First-principles data

- 3C-SiC (No. 216), Si self-interstitial, overall spin moment 1 μB when the defect charge is +1, 0 μB when it is 0: HSE06 hybrid DFT (remark: one charge is never the lowest (negative U); such energies were too low in their lab check) classical (Franck-Condon) emission energy for radiative electron capture at charge +1 0.43 eV, vertical excitation energy from the defect level to the CBM, initial charge state 0 1.00 eV, vertical emission energy for radiative capture of a hole by the defect in charge state 0 1.22 eV, vertical hole photoionization energy of the defect in charge state +1 1.80 eV
- anatase (TiO₂), Co-on-Ti substitution, overall spin moment 2 μB when the defect charge is +1, 1 μB when it is 0: DD-r2SCAN (remark: the same atoms are lower as another defect; a lower electronic state was found; such values missed their lab check) classical (Franck-Condon) emission energy for radiative electron capture at charge +1 1.63 eV, vertical excitation energy from the defect level to the CBM, initial charge state 0 3.87 eV